Compound & Symmetry & Case & Functional & E$_{ads}$ of OH (HSE06) [eV] \\
\hline
GaCrO3 & C2/m & (100) surface, slab: large & the study of adsorption in HSE06 (starting from r2SCAN's structures) & 1.26 \\
orthorhombic BiVO$_4$ & - & (010)-oriented surface & the study of adsorption in HSE06 (starting from r2SCAN's structures) & 2.61 \\
MnGa$_2$AlO$_6$ & P$\bar{1}$ & (100)-oriented surface, slab: large & the study of adsorption in HSE06 (starting from r2SCAN's structures) & 1.38 \\
Ca$_4$Hf$_3$O$_{10}$ & Pbca & (001)-oriented surface, slab: large & the study of adsorption in HSE06 (starting from r2SCAN's structures) & 1.42 \\
Fe$_2$W$_3$O$_{12}$ & R$\bar{3}$ & (01$\bar{1}$2)-oriented surface, slab: large & the study of adsorption in HSE06 (starting from r2SCAN's structures) & 2.47 \\
scheelite-type AgTcO$_4$ & - & (112)-oriented surface & the study of adsorption in HSE06 (starting from r2SCAN's structures) & 2.33 \\
Pb$_5$Ga$_6$O$_{14}$ & Cmc2$_1$ & (110)-oriented surface, slab: large & the study of adsorption in HSE06 (starting from r2SCAN's structures) & 0.48 \\
Mg5Nb4O15 & P-3 & (0001) surface, slab: large & the study of adsorption in HSE06 (starting from r2SCAN's structures) & 2.21 \\
GaAlO$_3$ & P2/c & (10$\bar{1}$)-oriented surface, slab: large & the study of adsorption in HSE06 (starting from r2SCAN's structures) & 1.46 \\
MgNiZrTi$_3$O$_{10}$ & P2/m & (011)-oriented surface, slab: large & the study of adsorption in HSE06 (starting from r2SCAN's structures) & 1.41 \\
mullite-type Bi$_2$Ga$_4$O$_9$ & - & (001)-oriented surface, slab: large & the study of adsorption in HSE06 (starting from r2SCAN's structures) & 2.22 \\
zircon-type LuVO$_4$ & - & (100)-oriented surface, slab: large & the study of adsorption in HSE06 (starting from r2SCAN's structures) & 2.38 \\